r2SCAN predicts that arsenopyrite-type FeAsSe has a bulk modulus of 136 GPa.

r2SCAN predicts that orthorhombic iron disilicide has a lattice thermal conductivity in its best direction at 300 K by the Boltzmann equation in r2SCAN of 27.23 W/(m K).